Calculations on a C atom (bonded to H and 2 C; one of 3 alike) of intact adsorbed pyridine on bare CoSi2(111), ending in a Si-Co-Si trilayer (coverage 0.91 per nm²) with RPBE ΔSCF on r2SCAN+rVV10 geometries (remark: not checked against measurements) yield a core-level C 1s binding-energy shift (relative to C bonded to H and 2 C in gaseous pyridine, a mean over 3 such atoms, after adding the adsorbate-free surface's work function) of -0.74 eV.
Calculations on interstitial Ni in 4H-SiC (P63mc) (4H polytype, charge 0, atom: C with 4 Si at 1.82 to 1.97 Å and 1 Ni at 1.98 Å, 2.0 Å from the defect) with r2SCAN ΔSCF (remark: such values missed their lab check) yield a C 1s BE shift referenced to the same crystallographic site in the pristine host of 0.26 eV, a C 1s core-level binding energy shift relative to the average over C sites in the perfect crystal of 0.28 eV, an initial-state contribution to the C 1s core-level shift relative to the same site in the perfect crystal of 0.44 eV and a final-state contribution to the C 1s core-level shift relative to the same site in the perfect crystal of -0.18 eV.
Calculations on a C atom (in C2H5S; bonded to 3 H and C) of reacted EtSH (split into C2H5S (on W) and H (on W)) on p(2×1)-O/W(110) (0.5 ML, threefold hollow) (at a coverage of 0.88/nm²) with RPBE ΔSCF on r2SCAN+rVV10 geometries (remark: not checked against measurements; other products may be lower) yield a core-level C 1s binding-energy shift (relative to C bonded to 3 H and C in gaseous EtSH, after adding the adsorbate-free surface's work function) of -1.06 eV.
With PBEsol ΔSCF on r2SCAN+rVV10 geometries, we obtain for a C atom (in C3H9O4Si; bonded to 3 H and O; one of 2 alike) of the adsorbed product of the step O-SiMe2(OMe)* + O3 → O-SiMe(OMe)(OOOMe)* (earlier: SiMe2(OMe)2 binds at O-H and loses OMe as MeOH) on (101) face of alpha-cristobalite SiO2 carrying 4.9 hydroxyls per square nanometre as single silanols (at a coverage of 0.61/nm²) (remark: not checked against measurements; the product may have lower forms) a core-level C 1s binding-energy shift (relative to C bonded to 3 H and O in gaseous SiMe2(OMe)2) of 0.00 eV.
Calculations on a C atom (in C4H12N2Zr; bonded to 3 H and N; one of 4 alike) of the adsorbed product of the step O-H* + O-Zr(NMe2)3* → (O)2Zr(NMe2)2* + HNMe2 (earlier: Zr(NMe2)4 binds at O-H and loses NMe2 as HNMe2) on hydroxylated monoclinic HfO2(-111), with 2.3 terminal OH and 2.3 bridging OH per nm² (coverage 0.76 per nm²) with PBEsol ΔSCF on r2SCAN+rVV10 geometries (remark: not checked against measurements; the product may have lower forms) yield a ΔEB(C 1s) referenced to the mean of 8 C atoms bonded to 3 H and N in gas-phase TDMAZ of -0.41 eV.
Calculations on a C atom (in CH3; bonded to 3 H, and to Ge of the surface) of reacted InMe3 (split into CH3In (on Ge and Si), CH3 (on Ge) and CH3 (on Si)) on clean Si0.5Ge0.5(100)-p(2×2) with buckled dimers (at a coverage of 0.82/nm²) with HSE06 ΔSCF on r2SCAN+rVV10 geometries (remark: not checked against measurements; one random arrangement of the alloy; other products may be lower) yield a C 1s core-level shift (CLS) referenced to C with 3 H and one In as bonded neighbors in the free TMIn molecule of -0.37 eV.
Calculations on a C atom (in C6H18HfN3; bonded to 3 H and N; one of 6 alike) of the adsorbed product of the step Hf(NMe2)4 → Hf(NMe2)3* + NMe2* on 0.25 ML O(hcp)/Ru(0001)-(2×2) (at a coverage of 0.99/nm²) with PBEsol ΔSCF on r2SCAN+rVV10 geometries (remark: not checked against measurements; the product may have lower forms) yield a core-level C 1s binding-energy shift (relative to C bonded to 3 H and N in gaseous Hf(NMe2)4, a mean over 8 such atoms, after adding the adsorbate-free surface's work function) of -0.45 eV.
With r2SCAN ΔSCF on r2SCAN+rVV10 geometries, we obtain for a C atom (bonded to 2 H, and to O and Al of the surface) of intact adsorbed CH2 on Al2O3(0001) (α phase, clean surface) (at a coverage of 0.73/nm²) (remark: not checked against measurements) a ΔBE(C 1s) vs. gas-phase CH4 (reference C bonded to 4 H) of -1.11 eV, an initial-state contribution to the C 1s core-level shift relative to C bonded to 4 H in gas-phase CH4 of 0.98 eV and an electronic relaxation part of the carbon 1s XPS shift, referenced to C attached to 4 H in CH4 vapour of -2.09 eV.
Calculations on a C atom (bonded to 2 H, C and Al, and to Zr of the surface) of intact adsorbed AlEt3 on clean m-ZrO2(-111) (at a coverage of 0.75/nm²) with PBEsol ΔSCF on r2SCAN+rVV10 geometries (remark: not checked against measurements) yield a C 1s binding energy shift relative to C bonded to 2 H, C and Al in gas-phase triethylaluminum of -0.76 eV.
Calculations on a C atom (bonded to O and Mo; C-O 1.21 Å, C-Mo 1.95 Å; one of 2 alike) of intact adsorbed Mo(CO)6 on bare AlN(10-10) (coverage 1.08 per nm²) with PBEsol ΔSCF on r2SCAN+rVV10 geometries (remark: not checked against measurements; a bond of the surface opens) yield a C 1s XPS chemical shift vs. C bonded to O and Mo in gaseous molybdenum hexacarbonyl of -2.66 eV.
With r2SCAN ΔSCF on r2SCAN+rVV10 geometries, we obtain for a C atom (in C4H11O3Ti; bonded to 3 H and C; one of 2 alike) of the adsorbed product of the step O-Ti(OEt)3* + H2O → O-Ti(OH)(OEt)2* + EtOH (earlier: Ti(OEt)4 monomer binds at O-H and loses OEt as EtOH) on hydroxylated (001) surface of anatase TiO2 with 4.7 terminal OH groups per nm² (at a coverage of 0.78/nm²) (remark: not checked against measurements; the real surface's full reconstruction is left out; the product may have lower forms) a core-level C 1s binding-energy shift (relative to C bonded to 3 H and C in gaseous Ti(OEt)4) of -0.46 eV, an initial-state part of the C 1s shift (relative to C bonded to 3 H and C in gaseous Ti(OEt)4) of 0.40 eV and a final-state (screening) part of the C 1s shift (relative to C bonded to 3 H and C in gaseous Ti(OEt)4) of -0.86 eV.
With HSE06 ΔSCF on r2SCAN+rVV10 geometries, we obtain for a C atom (in C3H9O3Sn; bonded to 3 H and O; one of 3 alike) of the adsorbed product of the step O-H* + Sn(OMe)4 → O-Sn(OMe)3* + MeOH on (0001) face of wurtzite-structure ZnO after hydroxylation, carrying 5.6 OH bridges per nm² (at a coverage of 0.92/nm²) (remark: not checked against measurements; the slab has an unscreened polarization field; the product may have lower forms) a core-level C 1s binding-energy shift (relative to C bonded to 3 H and O in gaseous Sn(OMe)4) of -2.55 eV.
With r2SCAN ΔSCF on r2SCAN+rVV10 geometries, we obtain for a C atom (in a molecule with no bond to the surface; bonded to H, 2 C and Ru; one of 5 alike) of intact adsorbed (2,4-dimethylpentadienyl)(ethylcyclopentadienyl)ruthenium on NH2/NH-terminated β-Si3N4(0001) with 6.0 NH2 nm⁻² and 6.0 NH nm⁻² (at a coverage of 0.67/nm²) (remark: not checked against measurements) a core-level C 1s binding-energy shift (relative to C bonded to H, 2 C and Ru in gaseous Ru(EtCp)(dmpd), a mean over 5 such atoms) of -0.55 eV, an initial-state part of the C 1s shift (relative to C bonded to H, 2 C and Ru in gaseous Ru(EtCp)(dmpd), a mean over 5 such atoms) of 0.12 eV and a final-state (screening) part of the C 1s shift (relative to C bonded to H, 2 C and Ru in gaseous Ru(EtCp)(dmpd), a mean over 5 such atoms) of -0.67 eV.
Calculations on a C atom (in CH3O; bonded to 3 H and O) of the adsorbed product of the step OH* + MeOH → OMe* + H2O on hydroxylated bixbyite In2O3(111) surface with 3.4 bridging OH groups per nm² (at a coverage of 0.56/nm²) with PBEsol ΔSCF on r2SCAN+rVV10 geometries (remark: not checked against measurements; the product may have lower forms) yield a C 1s core-level shift (CLS) with respect to carbon bonded to 3 H and one O in the free methanol molecule of -2.15 eV.
With PBEsol ΔSCF on r2SCAN+rVV10 geometries, we obtain for a C atom (in C2H5Zn; bonded to 3 H and C) of the adsorbed product of the step O-H* + ZnEt2 → O-ZnEt* + C2H6 on OH/H-terminated GaAs(110) (one OH on each top-layer Ga, one H on each top-layer As) (at a coverage of 0.74/nm²) (remark: not checked against measurements; the surface is metastable, as it has a lower form; the product may have lower forms) a C 1s chemical shift with respect to C bonded to 3 H and C in diethylzinc vapor of -1.15 eV.
With r2SCAN ΔSCF on r2SCAN+rVV10 geometries, we obtain for a C atom (bonded to H and 2 C, and to Ta of the surface) of intact adsorbed pyridine on bare (110)-oriented tantalum surface (at a coverage of 0.81/nm²) (remark: not checked against measurements) a core-level C 1s binding-energy shift (relative to C bonded to H and 2 C in gaseous pyridine, 1.39 and 1.39 Å from its heavy neighbours, after adding the adsorbate-free surface's work function) of -1.27 eV, an initial-state part of the C 1s shift (relative to C bonded to H and 2 C in gaseous pyridine, 1.39 and 1.39 Å from its heavy neighbours, after adding the adsorbate-free surface's work function) of 1.93 eV and a final-state (screening) part of the C 1s shift (relative to C bonded to H and 2 C in gaseous pyridine, 1.39 and 1.39 Å from its heavy neighbours, after adding the adsorbate-free surface's work function) of -3.20 eV.